| Compound | Symmetry | System | Functional | Remark | Isotropic ⁴³Ca hyperfine coupling a [MHz] | Anisotropic ⁴³Ca hyperfine constant b (A∥ = a + 2b) [MHz] |
|---|---|---|---|---|---|---|
| m-HfO$_{2}$ | - | tin–calcium complex (Sn$_{\mathrm{Hf}}$–Ca$_{\mathrm{Hf}}$), charge -1, spin 1/2, about C1 symmetry, nucleus: Ca with 7 O at 2.19 to 2.44 Å, part of the defect, 2.44 Å from the atom with the most spin | r2SCAN on HSE06 geometries | this charge is never the stable one; the isotropic part lacks core polarization | -6.20 | -1.58 |
| wurtzite AlN | - | zinc–calcium complex (Zn$_{\mathrm{Al}}$–Ca$_{\mathrm{Al}}$), charge -1, spin 1/2, about Cs symmetry, nucleus: Ca with 5 N at 2.18 to 2.89 Å, part of the defect, 2.19 Å from the atom with the most spin | DFT-HSE06 | the isotropic part lacks core polarization | -17.0 | -7.53 |
| monoclinic ZrO$_{2}$ | No. 14 | vacancy–calcium complex (V$_{\mathrm{O}}$–Ca$_{\mathrm{Zr}}$), charge +1, spin 1/2, on the O site with 3 Zr at a mean 2.09 Å, about C1 symmetry, nucleus: Ca with 6 O at 2.21 to 2.33 Å, part of the defect, 2.27 Å from the atom with the most spin | r2SCAN on HSE06 geometries | this charge is never the stable one; the isotropic part lacks core polarization | 2.46 | -0.64 |
| α-GaN | - | hydrogen–calcium complex (H$_{\mathrm{i}}$–Ca$_{\mathrm{Ga}}$), charge +1, spin 1/2, about C1 symmetry, nucleus: Ca with 4 N at 2.20 to 2.28 Å, part of the defect, 2.28 Å from the atom with the most spin | DD-PBE0 on HSE06 geometries | the isotropic part lacks core polarization | -13.6 | -5.22 |
| α-Al$_{2}$O$_{3}$ | - | yttrium–calcium complex (Y$_{\mathrm{Al}}$–Ca$_{\mathrm{Al}}$), charge 0, spin 1/2, about C1 symmetry, nucleus: Ca with 6 O at 2.04 to 2.47 Å, part of the defect, 2.47 Å from the atom with the most spin | PBEsol on HSE06 geometries | the isotropic part lacks core polarization | 2.53 | -1.17 |